DFT results

## Y2AlSn2 [Immm]
HISS results
density of states within about 0.4 eV of the Fermi energy: 0.410 states/eV per atom

## Au1 Bi1 Ca1 [P63mc, no. 186]
LDA results
density of states within about 0.4 eV of the Fermi energy: 0.269 states/eV per atom

## Co1 Ta2 [I4/mcm, no. 140]
optPBE-vdW results
density of states within about 0.4 eV of the Fermi energy: 0.921 states/eV per atom

## TaS2 [R-3m]
r2SCAN-L results
density of states within about 0.4 eV of the Fermi energy: 0.480 states/eV per atom

## Ga1 Pd2 Si1 Sr1 [P4/nmm, no. 129]
r²SCAN results
density of states within about 0.4 eV of the Fermi energy: 0.535 states/eV per atom

## Cu3 Sn1 [I4/mmm, no. 139]
LDA results
density of states within about 0.4 eV of the Fermi energy: 0.264 states/eV per atom

## MgNbFeCo [P4/mmm], 2 + 2 superlattice
HSE06 results
density of states within about 0.4 eV of the Fermi energy: 0.157 states/eV per atom

## Au1 Pb1 Sn1 Sr1 [C2/m, no. 12], 2/2 superlattice
PBEsol results
density of states within about 0.4 eV of the Fermi energy: 0.383 states/eV per atom

## Cr2 Rh1 [Fd-3m, no. 227]
LDA+SOC results
density of states within about 0.4 eV of the Fermi energy: 0.929 states/eV per atom

## Au2MnRhS4 [P2], 1 + 1 superlattice
LDA results
density of states within about 0.4 eV of the Fermi energy: 0.418 states/eV per atom
electron spin polarization in an energy window around E_F: -67.17 %
maximum atom-resolved spin moment: 1.916 μ_B

## Ir1 Ni4 [I4/m, no. 87]
PBEsol results
density of states within about 0.4 eV of the Fermi energy: 1.664 states/eV per atom
electron spin polarization in an energy window around E_F: -8.20 %
maximum atom-resolved spin moment: 0.264 μ_B

## Ca4 Cd1 Pt4 Zn1 [Pmmn, no. 59], 2/2 superlattice
HSE06 results
density of states within about 0.4 eV of the Fermi energy: 0.322 states/eV per atom

## Mg5 Y1 [Cmmm, no. 65]
r²SCAN results
density of states within about 0.4 eV of the Fermi energy: 0.560 states/eV per atom

## Al2 As1 Ga2 N2 P1 [Amm2, no. 38], 1/1 superlattice
HSE06 results
density of states within about 0.4 eV of the Fermi energy: 0.042 states/eV per atom

## Co1 Ni1 Si2 V2 [P-3m1, no. 164], 2/2 superlattice
LDA results
density of states within about 0.4 eV of the Fermi energy: 0.974 states/eV per atom

## Al2 Co2 Ge1 [P-3m1, no. 164]
rMGGAC results
density of states within about 0.4 eV of the Fermi energy: 0.610 states/eV per atom